Calculated properties

| Formula | System | Method | Remark | Result |
|---|---|---|---|---|
| free-standing (100) slab of polar orthorhombic (Pca21) Hf₀.₅Zr₀.₅O₂ with 6 cation layers | P along c, Hf and Zr in alternate planes, 1×2 periodicity, bare slab, doping 1 Zn_Hf and 1 V_O per 51 Å², dopant sites in the second cation plane from the face with the lower vacuum level before doping | LDA on r2SCAN+rVV10 geometries | not checked against measurements | solution energy (taking up wurtzite ZnO and giving off monoclinic HfO2) 0.757 eV per Zn; change on doping in the vacuum-level step (face with the higher vacuum level before doping minus face with the lower vacuum level before doping) -0.35 eV |
| a free-standing (110) film of 6 cation layers cut from rutile (P42/mnm) TiO2 | 2×1 cell, bare, doped with 1 Zn for Ti and 1 O vacancy per 38 Å² cell, dopants in the outermost cation layer | r2SCAN on r2SCAN+rVV10 geometries | not checked against measurements | solution energy (taking up wurtzite ZnO and giving off rutile TiO2) 1.282 eV per Zn; change on doping in the vacuum-level step (face near the dopants minus far face) -0.37 eV |